adsorbate-free Mo(110) surface, ordered monolayer of the thiol C6H6S (R-SH → RS* + ½ H2, R = phenyl), 4.09 molecules per nm², 2 per cell
functional: optB88-vdW on rev-vdW-DF2 geometries
remark: this kind of calculation missed its lab check; such changes were mostly too negative; noisy by about 0.05 eV
work function change upon coating: -1.69 eV

Ti(CH2)* ⟶ Ti* + CH2* dissociation on the Al-terminated (110) facet of Al3Ti
functional: r²SCAN+rVV10//rev-vdW-DF2
remark: this method puts whole depositions too far uphill; the program warned about an electronic state
ΔE_rxn (species adsorbed separately): 0.57 eV